DFT results

formula	space group	system	expt.	method	result
bismuth sesquioxide (Bi2O3)	Pnma, No. 62	-	Bi2O3 (β (tetragonal)): Young's modulus = 90 GPa (490 nm film on fused quartz, (021) oriented, nanoindentation)	r2SCAN+rVV10	rigidity modulus 26.3 GPa; Young modulus 61.2 GPa
caesium tin chloride (CsSnCl3)	Pna21, No. 33	-	-	r2SCAN+rVV10	net magnetic moment μ 0.0 μB/atom
Ti6Os5Cd	P4/mmm, No. 123	-	-	r²SCAN	rigidity modulus 117 GPa; Young modulus 295 GPa
Cs14Rb4O7	P-3	(0001) surface	-	r²SCAN	surface formation energy 0.0 J m⁻²
B3 beryllium selenide	-	carriers: holes	-	full matrix elements in PBEsol, on HSE06's bands	hole mobility μ_h (full matrix elements) 260 cm2/V·s
dialuminum monoxide (Al2O)	Fm-3m, No. 225	-	-	HSE06	computed band gap 0.0 eV
MgW2O7	P21/m, No. 11	-	-	r2SCANh	computed band gap 4.2 eV
Ba3CaCe3ThAs8	R-3m, No. 166	temperature: 600, bands: hse06, carriers: holes, doping: 19	-	phonons at Γ and the response to a field (r2SCAN+rVV10)	static dielectric constant ε_s (AMSET input) 29.2; effective energy of the polar optical phonons 24 meV
LaZn2Al2	I4/mmm, No. 139	-	-	r²SCAN	rigidity modulus 55 GPa; Young modulus 135 GPa
Hg2GaTe3I	Pmn21, No. 31	-	-	r2SCAN+rVV10	crystallographic density D_x 6.72 g/cm3; energy above the convex hull of competing phases 36 meV/atom; energy of cohesion 2.21 eV atom⁻¹
MgZn2N2	Ibca, No. 73	-	-	r²SCAN	rigidity modulus 73 GPa; Young modulus 187 GPa
MgGa2Se4	I-4	-	-	r2SCAN+rVV10	ΔH_f -0.9 eV atom⁻¹
Mo2Tc	P-3m1, No. 164	-	-	r2SCAN+rVV10	net magnetic moment μ 0.0 μB/atom
Sr3Hg3Sb4	I-43d	temperature: 300	-	derived from AMSET without the carriers' screening of phonons (r2SCAN's bands fitted to HSE06's, with spin-orbit coupling), and from the phonons' Boltzmann equation (r2SCAN)	maximum n-type thermoelectric figure of merit at 300 K using the computed κ_L 1.36
MgSi12C12	P-6m2, No. 187	-	-	r²SCAN	crystallographic density D_x 3.18 g/cm3; energy above the convex hull of competing phases 37 meV/atom; energy of cohesion 6.21 eV atom⁻¹
Gd2MnAl3	P63/mmc, No. 194	-	-	r²SCAN	net magnetic moment μ 2.0 μB/atom
BaLa2O4	Fd-3m, No. 227	-	-	HSE06	computed band gap 4.9 eV
Zr6InSb	Pm-3, No. 200	-	-	r²SCAN	ΔH_f -0.4 eV atom⁻¹
Ga3S4	P-3m1, No. 164	-	-	r²SCAN	net magnetic moment μ 0.0 μB/atom
(OF2)(PF5)	P-1, No. 2	-	-	HSE06	computed direct gap E_g^dir 6.26 eV
Hf2TiTaAl3	P6mm, No. 183	-	-	r2SCAN, harmonic	min ω_opt(Γ) (r2SCAN, < 0 if imaginary) 109 cm⁻¹; r2SCAN maximum zone-center phonon frequency without the nonanalytic correction 475 cm⁻¹; r2SCAN minimum phonon frequency ω_min over cell-doubling modes (< 0 if imaginary) 81 cm⁻¹; largest imaginary phonon frequency (r2SCAN, given as negative, 0 if none) 0 cm⁻¹; ω_max (r2SCAN) 475 cm⁻¹; r²SCAN mean phonon frequency 211 cm⁻¹
CsInHf7O16	P1	-	-	HSE06	computed band gap 5.9 eV
Li3Ti5Co3Ni2Ge5	I-4m2, No. 119	temperature: 600, bands: hse06, doping: 21	-	Boltzmann transport at a constant relaxation time (r2SCAN's bands fitted to HSE06's, with spin-orbit coupling)	Seebeck coefficient at 600 K and an electron concentration of 10²¹ cm⁻³ in the constant relaxation time approximation -104 μV/K; inertial (conductivity) effective mass at 10²¹ electrons/cm³ and 600 K 1.63 m_0; N_v*K* (n-type, n = 10²¹ cm⁻³, T = 600 K) 1.2; maximum n-type power factor at 600 K (τ = 10 fs) 21.6 μW/(cm K²); (S²σ)_max for electron doping along the highest-PF axis (CRTA, τ = 10 fs, T = 600 K) 32.4 μW/(cm K²); thermoelectric power factor (PF) anisotropy ratio, best/worst axis, with electron doping optimized for the best axis (T = 600 K) 217.3
ScSbTe3	R-3, No. 148	-	-	r2SCAN+D4	bulk modulus B_0 49 GPa
silicon monophosphide (SiP)	R-3c, No. 167	-	-	TASK	computed direct–fundamental bandgap difference (TASK) 0.19 eV
Li2YScC2	R3m, No. 160	-	-	HSEsol	mean atomic volume 13 Å³ per atom
Pb4La2O7	P-1, No. 2	-	-	HSE06	computed band gap 2.4 eV
tetrapalladium sulfide (Pd4S)	P-421c, No. 114	-	-	r2SCAN, from the optical spectrum	ħω_p (Drude) 2.66 eV
Na2VO3	Cmc21	-	-	r2SCAN+U	bulk modulus B_0 75 GPa
LiCaN	Pna21, No. 33	element: Li	-	r2SCAN, harmonic	one-dimensional root-mean-square displacement of lithium at 298 K from r2SCAN 0.123 Å
Ba3Sc4O9	R-3, No. 148	-	-	r²SCAN	bulk modulus B_0 132 GPa
Ra3Sn2O5S2	I4/mmm, No. 139	-	-	r2SCAN+rVV10	energy of the next band above the CBM at the same k-point, relative to the CBM 2.27 eV; minimum energy spacing between the highest and second-highest valence bands near the band edge 0.00 eV; hole effective mass in the lightest direction 0.64 m_0; hole effective mass in the heaviest direction 40.36 m_0; depth of the highest opposite-spin valence state below the valence band maximum 0.00 eV; splitting between the top two valence bands at the VBM 0.01 eV